Relaxed structures from a DFT study of these cases:
- an O vacancy with added H near the interface of amorphous HfO2 on amorphous Al2O3
- an O vacancy near the interface of amorphous HfO2 on amorphous Al2O3

They can include metastable forms and reference structures, such as a clean host or a free molecule. Learned potentials proposed many of the starting structures, and made any amorphous part.

A periodic cell (Al52HHf40O157, net moment 1 μB), relaxed in r2SCAN:
250
Lattice="11 0 0 0 11 0 0 0 23.3476" pbc="T T T"
Al 3.317 7.17 0.021
O 0.765 4.522 0.149
Hf 0.052 6.556 0.256
Hf 1.203 9.509 0.324
Hf 4.704 2.298 0.439
O 2.43 0.174 0.521
O 9.681 3.079 0.508
O 3.764 5.459 0.527
O 7.108 7.264 0.636
Hf 8.175 1.847 0.813
Hf 4.512 10.001 0.981
Hf 8.056 8.953 1.096
O 1.744 7.618 1.169
O 10.022 8.206 1.154
O 4.423 7.832 1.335
O 8.591 10.981 1.475
O 7.483 4.968 1.577
O 0.999 1.94 1.668
Hf 5.359 5.821 1.848
O 6.301 9.828 1.834
O 4.402 1.139 2.002
O 5.064 3.757 1.953
O 10.189 5.618 2.008
Hf 0.078 3.762 2.152
O 0.85 9.882 2.325
O 7.045 1.757 2.599
Hf 2.342 0.722 2.745
O 3.412 9.925 2.653
O 1.648 4.412 3.045
Hf 2.882 7.98 3.071
Hf 10.644 8.369 3.139
O 8.43 9.032 3.177
Hf 8.438 5.235 3.316
O 3.893 6.264 3.314
Hf 7.363 10.897 3.394
O 9.542 3.448 3.521
O 6.6 6.434 3.494
Hf 5.288 2.622 3.653
O 1.144 7.202 3.694
O 3.47 1.829 4.12
O 9.407 6.938 4.158
O 7.088 3.949 4.341
O 1.25 0.848 4.434
O 8.964 0.55 4.474
O 4.514 4.214 4.617
Hf 2.614 5.125 4.612
Hf 7.456 7.897 4.722
O 6.395 9.734 4.797
O 3.196 8.491 4.964
O 10.751 9.161 4.97
O 6.44 1.522 5.104
Hf 8.378 2.494 5.064
Hf 10.756 0.104 5.477
O 1.884 3.481 5.552
Hf 5.715 5.52 5.673
O 7.743 6.021 5.78
O 5.747 7.551 5.852
O 4.166 0.225 6.035
O 1.31 6.029 6.026
Hf 10.517 7.139 6.041
Hf 4.618 9.238 6.04
Hf 2.623 1.603 6.075
O 10.04 5.018 6.096
O 10.262 2.05 6.209
O 8.609 8.527 6.208
O 3.805 5.835 6.479
O 1.403 10.999 6.818
O 8.071 3.158 6.913
O 4.329 2.791 6.982
Hf 0.618 4.064 7.013
Hf 5.617 1.198 7.177
O 0.889 8.203 7.286
O 7.684 0.794 7.404
O 9.869 10.58 7.406
Hf 8.436 5.074 7.482
Hf 7.889 9.795 7.49
O 6.271 4.989 7.565
Hf 2.493 6.922 7.631
O 5.849 10.07 7.681
O 1.638 2.394 7.813
O 9.667 6.83 7.84
O 3.684 8.638 7.854
Hf 9.366 1.724 8.103
Hf 0.618 9.926 8.335
O 10.066 3.732 8.429
O 1.576 5.228 8.354
O 3.87 0.7 8.607
Hf 4.844 4.007 8.622
O 5.947 2.333 8.912
O 8.207 8.921 9.188
O 0.009 0.874 9.329
O 4.128 5.909 9.338
Hf 4.316 9.86 9.42
Hf 2.254 1.571 9.558
O 8.445 5.49 9.578
O 3.141 3.472 9.709
O 2.1 10.296 9.739
Hf 9.362 7.364 9.796
O 8.626 2.219 9.938
O 1.977 7.231 9.872
O 10.897 8.713 9.906
O 5.81 8.448 10.055
Hf 2.23 5.23 10.284
O 5.907 10.93 10.36
Hf 9.464 3.923 10.511
O 0.6 4.127 10.667
O 5.654 3.988 10.781
Hf 5.7 1.868 10.883
Hf 4.664 7.083 10.902
Hf 7.379 9.684 11.014
Hf 10.139 0.695 11.244
O 3.798 1.458 11.205
H 10.365 6.251 11.209
O 3.591 8.83 11.162
Hf 1.496 8.823 11.288
O 1.314 1.549 11.489
O 8.423 7.903 11.5
O 8.168 0.375 11.879
O 10.103 2.601 12.012
O 3.205 5.981 12.002
O 8.279 4.473 12.104
Al 6.529 4.691 12.116
O 6.205 6.461 12.058
O 10.996 10.092 12.125
Al 0.768 3.214 12.201
Al 2.75 1.283 12.669
O 6.476 2.208 12.739
O 1.093 7.43 12.818
Al 10.679 6.33 12.872
Al 7.493 7.39 12.975
O 6.866 9.146 12.964
O 0.43 4.766 13.177
O 2.144 10.541 13.193
O 2.181 2.991 13.309
Al 8.158 1.399 13.377
O 9.021 6.419 13.626
Al 2.762 6.642 13.629
O 4.246 0.733 13.651
O 9.835 0.733 13.738
O 6.591 4.613 13.913
Al 0.365 10.702 13.883
Al 8.378 4.584 14.022
O 3.531 8.247 13.983
Al 5.63 1.617 14.205
Al 3.581 10.086 14.241
O 8.694 2.857 14.322
O 4.374 5.913 14.476
O 7.017 0.542 14.55
Al 6.848 9.766 14.635
Al 1.492 4.106 14.682
O 6.742 7.351 14.738
O 0.894 1.235 14.897
Al 10.255 2.123 14.964
Al 4.898 7.594 15.009
O 1.939 5.859 15.052
Al 5.371 4.655 15.16
O 10.865 9.649 15.216
O 5.188 9.546 15.266
O 5.218 2.843 15.428
O 10.862 3.795 15.446
O 8.24 9.211 15.593
O 8.442 5.217 15.818
O 3.088 10.84 15.778
Al 8.22 7.329 15.864
Al 2.225 1.379 16.034
O 2.438 3.231 15.969
O 9.996 7.094 16.204
O 9.676 1.224 16.364
Al 9.335 10.431 16.351
Al 10.261 5.201 16.466
Al 0.071 8.468 16.507
O 4.308 7.38 16.671
Al 2.291 6.284 16.8
O 5.859 4.938 16.896
Al 4.355 10.325 16.995
O 1.641 7.944 17.15
Al 5.519 2.413 17.183
Al 7.638 4.697 17.347
O 5.318 0.739 17.371
O 7.26 2.879 17.377
O 0.747 5.536 17.366
O 7.38 7.189 17.474
Al 8.521 1.672 17.581
O 10.348 9.698 17.637
O 8.019 10.995 17.607
O 2.507 1.582 17.743
Al 2.55 3.42 17.769
Al 5.629 7.635 17.797
O 3.21 5.203 17.888
O 9.606 4.417 17.97
O 5.533 9.351 18.009
O 2.97 10.094 18.197
O 4.419 3.192 18.423
Al 4.913 5.007 18.467
Al 2.132 8.68 18.686
Al 6.86 10.286 18.687
O 1.187 3.565 18.949
Al 0.176 5.064 19.038
O 9.145 2.077 19.148
O 7.625 5.157 19.086
Al 2.699 0.531 19.244
O 5.337 6.613 19.175
Al 10.701 10.393 19.234
Al 8.017 7.01 19.271
O 0.865 0.655 19.537
O 9.733 6.926 19.522
O 7.644 8.893 19.502
Al 8.831 3.87 19.602
O 0.699 9.014 19.682
O 3.074 7.937 19.942
O 1.126 6.279 19.971
O 6.713 0.456 20.095
Al 1.009 2.323 20.194
O 2.761 2.007 20.291
O 5.363 4.463 20.276
Al 3.986 3.23 20.389
O 9.461 10.797 20.397
Al 8.277 1.301 20.54
Al 0.019 7.585 20.468
O 3.792 10.665 20.538
O 10.285 4.252 20.555
Al 2.7 6.33 20.784
O 7.851 3.069 20.876
Al 5.739 6.119 20.986
O 7.279 7.01 21.01
O 2.99 4.551 21.119
Al 3.992 8.909 21.141
Al 7.259 8.749 21.212
Al 5.294 0.331 21.259
O 5.079 2.265 21.423
O 5.673 9.398 21.545
Al 6.394 3.514 21.653
O 4.334 6.985 21.72
O 0.491 2.428 21.905
Al 9.548 10.643 22.145
O 0.087 8.117 22.182
O 8.48 1.026 22.315
Al 10.387 3.883 22.356
O 6.399 5.123 22.416
O 1.947 6.365 22.43
O 8.394 9.325 22.446
O 9.449 5.558 22.724
O 3.129 8.98 22.779
Al 2.515 4.578 22.897
O 0.088 10.974 22.887
O 5.187 0.406 23.041
O 2.838 2.814 23.228
Al 1.359 1.564 23.274
O 6.631 2.744 23.303
Al 7.783 5.75 23.333

A periodic cell (Al52HHf40O157, charge -1), relaxed in r2SCAN:
250
Lattice="11 0 0 0 11 0 0 0 23.3476" pbc="T T T"
Al 3.331 7.171 0.005
O 0.774 4.529 0.135
Hf 0.07 6.566 0.248
Hf 1.212 9.51 0.333
Hf 4.714 2.324 0.44
O 2.436 0.18 0.504
O 9.686 3.095 0.499
O 3.779 5.46 0.512
O 7.143 7.278 0.632
Hf 8.184 1.857 0.82
Hf 4.539 10.005 0.948
O 1.774 7.613 1.146
Hf 8.089 8.965 1.108
O 10.067 8.232 1.159
O 4.45 7.831 1.311
O 8.612 10.994 1.471
O 1.002 1.946 1.647
O 7.499 4.979 1.575
Hf 5.374 5.831 1.848
O 6.322 9.842 1.81
O 4.408 1.165 1.989
O 5.079 3.773 1.955
O 10.213 5.652 2.01
Hf 0.087 3.77 2.139
O 0.897 9.852 2.338
O 7.047 1.765 2.598
O 3.447 9.94 2.61
Hf 2.348 0.721 2.726
O 1.667 4.405 3.013
Hf 2.923 7.998 3.045
Hf 10.685 8.303 3.163
O 8.432 9.035 3.183
Hf 8.443 5.253 3.319
O 3.927 6.276 3.312
Hf 7.363 10.901 3.399
O 9.544 3.466 3.498
O 6.62 6.462 3.487
Hf 5.286 2.625 3.659
O 1.22 7.159 3.667
O 3.487 1.799 4.117
O 9.409 6.938 4.18
O 7.092 3.975 4.333
O 1.224 0.896 4.375
O 8.955 0.578 4.462
O 4.495 4.209 4.612
Hf 2.583 5.169 4.599
Hf 7.459 7.918 4.747
O 6.393 9.746 4.787
O 3.207 8.566 4.915
O 10.739 9.165 4.942
O 6.444 1.537 5.114
Hf 8.376 2.519 5.052
Hf 10.758 0.109 5.433
O 1.895 3.495 5.529
Hf 5.684 5.542 5.648
O 7.716 6.053 5.807
O 5.735 7.573 5.84
O 1.232 6.017 6.005
O 4.175 0.236 6.069
Hf 2.623 1.612 6.06
O 9.978 5.012 6.103
Hf 10.409 7.12 6.143
Hf 4.609 9.245 6.057
O 10.273 2.096 6.159
O 8.605 8.504 6.277
O 3.759 5.91 6.383
O 1.412 0.01 6.725
O 8.042 3.128 6.918
O 4.322 2.776 7.017
Hf 0.581 4.037 6.962
Hf 5.617 1.186 7.217
O 0.851 8.204 7.237
O 9.878 10.634 7.358
O 7.677 0.773 7.485
O 6.196 4.967 7.517
Hf 8.376 5.064 7.524
Hf 2.418 6.904 7.596
Hf 7.906 9.787 7.588
O 5.855 10.045 7.707
O 1.611 2.357 7.796
O 3.635 8.627 7.831
O 9.676 6.766 7.969
Hf 9.386 1.74 8.058
O 1.644 5.119 8.268
Hf 0.656 9.94 8.294
O 10.035 3.732 8.409
O 3.891 0.697 8.661
Hf 4.833 3.99 8.654
O 5.963 2.326 8.959
O 0.005 0.834 9.32
O 4.089 5.902 9.331
O 8.315 9.236 9.374
Hf 4.236 9.805 9.443
O 8.246 5.349 9.547
Hf 2.23 1.556 9.564
O 3.132 3.445 9.695
O 1.774 7.14 9.713
O 2.099 10.292 9.701
O 10.781 8.893 9.774
O 8.759 2.059 9.947
Hf 9.555 7.274 10.046
O 5.776 8.414 10.063
Hf 2.17 5.204 10.239
Hf 9.421 3.947 10.484
O 5.788 10.882 10.494
O 0.602 4.021 10.594
O 5.562 3.97 10.837
Hf 5.593 1.844 10.899
Hf 4.642 7.014 10.918
H 10.074 5.754 11.086
O 3.461 8.666 11.061
Hf 7.248 9.59 11.071
Hf 10.228 0.764 11.245
O 3.704 1.476 11.234
Hf 1.246 8.627 11.245
O 1.268 1.532 11.517
O 8.319 7.824 11.488
O 8.277 0.233 11.792
O 3.143 5.98 11.97
O 10.096 2.618 12.056
O 8.227 4.387 12.096
Al 6.502 4.662 12.126
O 6.173 6.421 12.11
O 0.025 10.092 12.122
Al 0.758 3.256 12.201
Al 2.717 1.273 12.715
O 6.529 2.115 12.687
Al 10.733 6.458 12.701
Al 7.489 7.314 13.014
O 1.196 7.498 13.038
O 6.838 9.076 13.026
O 0.499 4.852 13.092
Al 8.2 1.352 13.31
O 2.155 2.979 13.324
O 2.149 10.612 13.312
O 4.306 0.715 13.616
O 9.032 6.37 13.586
Al 2.752 6.685 13.629
O 9.872 0.726 13.713
O 6.592 4.545 13.922
Al 0.387 10.685 13.894
Al 8.401 4.554 13.992
O 3.628 8.264 13.972
Al 5.687 1.588 14.189
O 8.685 2.818 14.315
Al 3.613 10.1 14.258
O 7.071 0.505 14.523
O 4.394 5.891 14.463
Al 1.503 4.144 14.657
Al 6.864 9.744 14.671
O 6.755 7.295 14.778
O 0.881 1.234 14.951
Al 10.258 2.119 14.951
Al 4.924 7.559 15.014
O 1.991 5.854 15.076
Al 5.373 4.623 15.161
O 10.853 9.655 15.235
O 5.222 9.551 15.337
O 5.241 2.788 15.441
O 10.857 3.822 15.379
O 8.253 9.185 15.616
O 8.451 5.207 15.815
O 3.165 10.902 15.792
Al 8.233 7.303 15.879
Al 2.236 1.401 16.039
O 2.438 3.25 15.969
O 10.003 7.085 16.219
O 9.677 1.22 16.356
Al 10.275 5.203 16.442
Al 9.353 10.421 16.356
Al 0.079 8.458 16.506
O 4.309 7.348 16.673
Al 2.322 6.283 16.803
O 5.866 4.918 16.895
Al 4.386 10.328 17.01
Al 5.541 2.388 17.204
O 1.65 7.94 17.153
Al 7.65 4.691 17.34
O 7.276 2.872 17.389
O 0.767 5.522 17.352
O 5.383 0.71 17.476
O 7.382 7.184 17.483
Al 8.539 1.665 17.582
O 10.361 9.689 17.648
O 8.036 10.989 17.612
O 2.538 1.598 17.748
Al 2.559 3.434 17.766
Al 5.63 7.623 17.798
O 3.223 5.201 17.916
O 9.628 4.414 17.96
O 5.519 9.328 18.041
O 2.971 10.101 18.187
O 4.439 3.186 18.428
Al 4.933 4.997 18.471
Al 2.139 8.685 18.681
Al 6.834 10.317 18.674
O 1.198 3.561 18.948
Al 0.191 5.059 19.022
O 9.166 2.077 19.149
O 7.642 5.159 19.079
Al 2.715 0.536 19.238
O 5.347 6.604 19.176
Al 10.712 10.392 19.238
Al 8.021 7.028 19.267
O 0.879 0.657 19.526
O 9.736 6.95 19.518
O 7.638 8.917 19.498
Al 8.846 3.873 19.592
O 0.717 9.02 19.692
O 3.091 7.94 19.931
O 1.134 6.284 19.954
O 6.73 0.464 20.109
Al 1.021 2.32 20.19
O 2.772 2.005 20.299
O 5.381 4.464 20.278
Al 3.999 3.23 20.384
O 9.48 10.805 20.404
Al 8.294 1.305 20.543
O 10.296 4.266 20.547
Al 0.028 7.588 20.463
O 3.815 10.668 20.524
Al 2.713 6.332 20.764
O 7.869 3.075 20.871
Al 5.755 6.123 20.982
O 7.287 7.026 21.002
O 3.002 4.553 21.105
Al 4.007 8.913 21.133
Al 7.269 8.767 21.21
Al 5.308 0.345 21.259
O 5.095 2.273 21.416
Al 6.411 3.521 21.648
O 5.681 9.406 21.567
O 4.348 6.989 21.708
O 0.493 2.431 21.895
O 0.094 8.115 22.176
Al 9.557 10.651 22.152
O 8.494 1.037 22.318
Al 10.394 3.893 22.347
O 6.421 5.133 22.41
O 1.961 6.367 22.41
O 8.407 9.332 22.447
O 9.463 5.567 22.719
O 3.139 8.983 22.765
Al 2.525 4.584 22.884
O 0.099 10.976 22.889
O 5.2 0.433 23.034
O 2.846 2.821 23.213
Al 1.367 1.566 23.261
O 6.646 2.756 23.299
Al 7.801 5.761 23.332

A periodic cell (Al52HHf40O157, net moment 1 μB), relaxed in r2SCAN:
250
Lattice="11 0 0 0 11 0 0 0 23.3476" pbc="T T T"
Al 3.325 7.169 0.008
O 0.769 4.525 0.141
Hf 0.064 6.562 0.245
Hf 1.21 9.508 0.325
Hf 4.71 2.314 0.435
O 2.436 0.178 0.508
O 9.682 3.091 0.505
O 3.773 5.46 0.52
O 7.126 7.271 0.631
Hf 8.181 1.854 0.814
Hf 4.533 10.001 0.953
Hf 8.079 8.955 1.099
O 1.762 7.615 1.155
O 10.054 8.223 1.157
O 4.441 7.832 1.315
O 8.601 10.99 1.478
O 1 1.945 1.649
O 7.495 4.978 1.567
Hf 5.375 5.832 1.839
O 6.318 9.834 1.812
O 4.413 1.158 1.992
O 5.078 3.771 1.953
O 10.207 5.644 2.009
Hf 0.089 3.767 2.14
O 0.887 9.864 2.334
O 7.059 1.771 2.615
O 3.442 9.938 2.623
Hf 2.35 0.723 2.72
O 1.667 4.41 3.02
Hf 2.914 7.998 3.048
Hf 10.68 8.325 3.149
O 8.439 9.037 3.178
Hf 8.45 5.26 3.299
O 3.924 6.28 3.312
Hf 7.372 10.897 3.381
O 9.549 3.474 3.511
O 6.624 6.459 3.49
Hf 5.29 2.633 3.653
O 1.202 7.173 3.675
O 3.488 1.812 4.112
O 9.414 6.947 4.177
O 7.096 3.988 4.34
O 1.226 0.903 4.375
O 8.95 0.583 4.474
O 4.509 4.22 4.611
Hf 2.601 5.167 4.589
Hf 7.461 7.921 4.736
O 6.383 9.749 4.77
O 3.206 8.542 4.932
O 10.752 9.173 4.95
Hf 8.374 2.53 5.049
O 6.441 1.563 5.144
Hf 10.754 0.124 5.424
O 1.901 3.504 5.53
Hf 5.714 5.54 5.651
O 7.735 6.066 5.816
O 5.738 7.569 5.835
Hf 2.628 1.622 6.043
O 1.274 6.037 6.011
Hf 4.621 9.252 6.036
O 4.177 0.242 6.067
O 10.013 5.051 6.126
Hf 10.454 7.154 6.108
O 10.282 2.105 6.169
O 8.604 8.544 6.249
O 3.791 5.873 6.429
O 1.42 0.031 6.724
O 8.073 3.162 6.919
O 4.325 2.794 6.998
Hf 0.605 4.055 6.969
Hf 5.63 1.203 7.194
O 0.883 8.215 7.252
O 9.888 10.641 7.366
O 7.69 0.791 7.505
O 6.239 4.998 7.549
Hf 8.413 5.099 7.524
Hf 2.458 6.901 7.596
Hf 7.918 9.8 7.577
O 5.867 10.054 7.696
O 1.629 2.375 7.802
O 3.654 8.633 7.837
O 9.667 6.85 7.93
Hf 9.397 1.771 8.057
O 1.641 5.149 8.292
Hf 0.673 9.96 8.268
O 10.064 3.757 8.423
Hf 4.827 4.013 8.607
O 3.903 0.71 8.655
O 5.959 2.36 8.926
O 0.003 0.857 9.323
O 4.068 5.941 9.32
O 8.314 9.165 9.358
Hf 4.275 9.825 9.418
Hf 2.255 1.572 9.559
O 8.377 5.445 9.581
O 3.15 3.457 9.704
O 2.117 10.299 9.708
O 1.712 7.145 9.798
O 10.808 8.95 9.794
O 8.747 2.136 9.949
Hf 9.51 7.366 9.96
O 5.798 8.422 10.066
Hf 2.191 5.21 10.254
Hf 9.462 3.95 10.502
O 5.833 10.907 10.457
O 0.612 4.05 10.638
O 5.594 4 10.813
Hf 5.609 1.872 10.869
Hf 4.665 7.02 10.915
O 3.493 8.687 11.056
Hf 7.258 9.598 11.079
Hf 10.248 0.753 11.248
O 3.73 1.476 11.231
H 10.221 5.968 11.209
Hf 1.338 8.717 11.212
O 1.292 1.528 11.512
O 8.401 7.869 11.542
O 8.294 0.236 11.765
O 3.173 5.974 11.968
O 10.115 2.604 12.056
O 8.262 4.412 12.107
Al 6.528 4.672 12.115
O 6.211 6.434 12.087
O 0.026 10.091 12.126
Al 0.78 3.223 12.218
Al 2.74 1.261 12.712
O 6.529 2.108 12.67
Al 10.684 6.339 12.833
O 1.119 7.417 12.891
Al 7.496 7.329 13.02
O 6.812 9.081 13.01
O 0.479 4.784 13.15
Al 8.195 1.337 13.305
O 2.178 2.964 13.332
O 2.149 10.578 13.275
O 4.295 0.699 13.625
O 9.027 6.366 13.624
Al 2.736 6.652 13.614
O 9.863 0.711 13.714
O 6.582 4.545 13.908
Al 0.383 10.676 13.9
Al 8.377 4.53 14.021
O 3.567 8.24 13.969
Al 5.679 1.583 14.177
O 8.677 2.8 14.311
Al 3.599 10.081 14.258
O 7.059 0.492 14.505
O 4.377 5.882 14.454
Al 1.498 4.109 14.686
Al 6.844 9.734 14.667
O 6.744 7.294 14.766
O 0.88 1.221 14.938
Al 10.247 2.102 14.958
Al 4.897 7.553 15.008
O 1.959 5.85 15.062
Al 5.362 4.616 15.154
O 10.853 9.628 15.226
O 5.194 9.525 15.307
O 5.236 2.788 15.421
O 10.849 3.792 15.411
O 8.24 9.176 15.604
O 8.437 5.186 15.818
O 3.131 10.87 15.788
Al 8.217 7.297 15.885
Al 2.225 1.38 16.046
O 2.439 3.231 15.978
O 9.99 7.07 16.216
O 9.666 1.202 16.356
Al 9.334 10.408 16.357
Al 10.262 5.184 16.459
Al 0.066 8.445 16.514
O 4.296 7.338 16.667
Al 2.308 6.275 16.804
O 5.853 4.907 16.889
Al 4.362 10.319 17.012
Al 5.526 2.386 17.19
O 1.64 7.931 17.153
Al 7.634 4.675 17.345
O 5.355 0.709 17.432
O 7.263 2.859 17.381
O 0.755 5.515 17.355
O 7.368 7.172 17.481
Al 8.523 1.651 17.582
O 10.346 9.679 17.644
O 8.018 10.974 17.606
O 2.521 1.581 17.752
Al 2.554 3.418 17.776
Al 5.616 7.614 17.796
O 3.212 5.191 17.908
O 9.614 4.404 17.967
O 5.513 9.323 18.025
O 2.961 10.091 18.193
O 4.427 3.176 18.425
Al 4.92 4.987 18.469
Al 2.128 8.674 18.684
Al 6.834 10.292 18.68
O 1.189 3.554 18.951
Al 0.181 5.053 19.031
O 9.15 2.066 19.146
O 7.627 5.146 19.081
Al 2.702 0.525 19.247
O 5.336 6.596 19.175
Al 10.702 10.384 19.236
Al 8.01 7.009 19.27
O 0.867 0.648 19.534
O 9.727 6.932 19.517
O 7.628 8.895 19.499
Al 8.836 3.861 19.596
O 0.703 9.009 19.687
O 3.081 7.932 19.934
O 1.125 6.277 19.96
O 6.718 0.452 20.101
Al 1.01 2.313 20.193
O 2.762 1.999 20.301
O 5.369 4.454 20.276
Al 3.988 3.222 20.39
O 9.464 10.791 20.399
Al 8.282 1.294 20.542
O 10.286 4.255 20.55
Al 0.016 7.58 20.462
O 3.805 10.66 20.528
Al 2.703 6.326 20.769
O 7.859 3.064 20.873
Al 5.741 6.114 20.983
O 7.279 7.01 21.01
O 2.994 4.549 21.111
Al 3.999 8.905 21.134
Al 7.26 8.752 21.212
Al 5.3 0.334 21.259
O 5.086 2.264 21.42
Al 6.401 3.513 21.647
O 5.674 9.397 21.564
O 4.339 6.984 21.712
O 0.487 2.427 21.9
Al 9.554 10.642 22.145
O 0.088 8.113 22.175
O 8.489 1.027 22.318
Al 10.389 3.887 22.349
O 6.403 5.123 22.412
O 1.954 6.364 22.418
O 8.401 9.323 22.445
O 9.458 5.563 22.718
O 3.132 8.98 22.768
Al 2.521 4.581 22.89
O 0.094 10.972 22.885
O 5.197 0.422 23.035
O 2.842 2.818 23.218
Al 1.364 1.565 23.261
O 6.641 2.749 23.301
Al 7.791 5.757 23.319
